DFT results

| Formula | Symmetry | Functional | Theoretical Eg^dir [eV] | Modulus of rigidity (Hill average) [GPa] | Hill Young's modulus EH [GPa] | C11 [GPa] | C12 [GPa] | C13 [GPa] |
|---|---|---|---|---|---|---|---|---|
| tetragonal Ba3CaTe4 | P4/mmm | HSE06 | 2.236 | 18.60 | 46.69 | 54.65 | 29.09 | 10.86 |